Calculated properties

According to r2SCAN, TaNb2C2 (space group #166) has an E_form of -0.70 eV atom⁻¹.
According to BEEF-vdW, a (001)-oriented surface of Co8Cu (space group #139) (slab thickness = 7.0 Å) has an electron work function of 4.74 eV.
According to DD-RSH-CAM, a Bi dopant on a Ge site (BiGe) in Ge3Si3N8 (space group #146) (1 in every 6 substituted) (remark: doubtful) has a theoretical widest gap in the density of states around EF of 1.734 eV.
At the r2SCAN level, a (100)-oriented surface of BaScSn (space group #129) (slab thickness = 9.9 Å) shows a specific surface energy of 0.79 J/m².
At the PBEsol level, a (11-20) film of MnFe2Co (about 7 Å thick, with Re for the outermost Mn) (remark: doubtful) shows a DOS within ~0.2 eV of EF of 1.264 states/eV per atom, a degree of spin polarisation around EF of -2.34 % and a maximum local spin moment of 2.508 μ_B.
According to PBEsol, a (100)-oriented surface of Ca2MgNi2 (space group #71) (slab thickness = 6.2 Å) (remark: doubtful) has a DOS within ~0.2 eV of EF of 0.569 states/eV per atom.
According to PBEsol, MgCdAgInS4 (space group #8) has an E_form of -0.70 eV atom⁻¹.
At the HSE06 level, Cu substituting for Rh (site 2 of 2) in HfRh6Sb (space group P4/mmm) (1 in 24) shows a DOS within ~0.4 eV of EF of 0.469 states/eV per atom.
At the PBEsol level, a (110)-oriented surface of FrRbMnF6 (space group #216) (slab thickness = 6.3 Å) shows an electron affinity χ of 4.03 eV.
According to r2SCAN, Pb substituting for Al (next to 1 N) in In3Al2N4As (space group Cm) (1 in 6) has a DOS within ~0.4 eV of EF of 0.106 states/eV per atom.
According to HSE06, the (100) surface of KCd2F5 (space group Immm) (5.2 Å film) has an electron affinity χ of 3.26 eV.
At the r2SCAN level, MnZn4Ga8 (space group #71) shows a ρ of 6.934 g/cc, an average nearest-neighbor distance ⟨dNN⟩ of 2.671 Å, a unit-cell edge length a of 7.253 Å, a b lattice parameter of 7.499 Å, a unit-cell edge length c of 7.698 Å and a mean Ga–neighbor distance (11 nearest neighbors) of 2.804 Å.